First-principles data

## V_O near the a-Al2O3/a-SiO2 interface, 2.1 Å into the amorphous Al2O3 from interface 2, at a site bonded to 3 Al
HISS results
remark: one site in one model; a metastable level in HSE06; the glass itself may hold the carrier; the same calculation in HSE06 missed its lab check
0/-1 CTL referenced to the VBM of amorphous Al2O3: 5.99 eV
-1/-2 CTL referenced to the VBM of amorphous Al2O3: 6.02 eV